r2SCAN gives the (101) surface of YbPb (P4/mmm) (8.3 Å film) a surface energy of 0.62 J/m².